We ran r²SCAN on Li-site Fe in rhombohedral LiNbO<sub>3</sub> (R3c, #161) and found that its local magnetic moment on the Fe atom in charge state +7, within its PAW sphere is 2.47 Bohr magnetons, its local magnetic moment on the Fe atom in charge state +4, within its PAW sphere is 2.48 Bohr magnetons, its local magnetic moment on the Fe atom in charge state +2, within its PAW sphere is 4.10 Bohr magnetons, its local magnetic moment on the Fe atom in charge state +1, within its PAW sphere is 3.68 Bohr magnetons, its local magnetic moment on the Fe atom in charge state 0, within its PAW sphere is 3.43 Bohr magnetons and its local magnetic moment on the Fe atom in charge state -1, within its PAW sphere is 3.35 Bohr magnetons.